Computed values

CeY2H6 [Immm, #71] by DFT (r2SCAN) -> net spin moment 0.00 Bohr magnetons per atom
AlGe2N3 [Pmn21] by DFT (r2SCAN) -> formation energy -0.51 eV atom⁻¹
LaSc3S6 [P21/c, #14], ISPIN = 1 by r²SCAN+rVV10 -> formation energy -2.31 eV atom⁻¹
MgGe2Se5 [C2, #5] by r²SCAN+rVV10 -> V/N 24.7 A^3/atom